Calculated properties

Hf3ZrN4 (Pm-3m) was studied in rev-vdW-DF2 (remark: doubtful: it includes the strain energy of another functional's geometry), where its HfN–ZrN mixing energy (Fm-3m endmembers as reference) equals 1.806 meV per atom. Within rev-vdW-DF2, HfZrN2 (P4/mmm) (remark: doubtful: it includes the strain energy of another functional's geometry) is found to have a HfN–ZrN mixing energy (Fm-3m endmembers as reference) of 2.428 meV per atom.